Calculated properties

Crystal; Space group; System; Method; Result; experiment
InAl2NAs2; Imm2; -; DFT-PBEsol; "DOS within ~0.2 eV of E_F 0.015 states/eV per atom; Hill-averaged shear modulus G_H 42.85 GPa; isotropic Young's modulus in the Voigt–Reuss–Hill (VRH) scheme 110.4 GPa; ν_VRH 0.288; longitudinal acoustic velocity (polycrystalline average) 5.533 km/s; polycrystalline shear wave velocity 3.019 km/s"; -
CaTlSeCl; R3m; cell parameters taken from CaTlSeBr; LDA (VWN); calculated band gap E_g 2.37 eV; -
Ag3Zn; I4/mmm; -; PET-OMat-S (machine-learned potential); formation enthalpy -0.04 eV/atom; -
Mg2V2O7; C2/m; -; DFT-r2SCAN; "D_calc 3.299 g cm⁻³; ⟨d_NN⟩ 1.778 angstrom; a-axis lattice constant 6.333 angstrom; cell length b 8.622 angstrom; unit-cell edge length c 4.950 angstrom; ∠(a, c) of the conventional cell 102.2 °"; Mg2V2O7 (triclinic, P-1): density = 3.26 g/cm³ (calculated from unit cell, X-ray)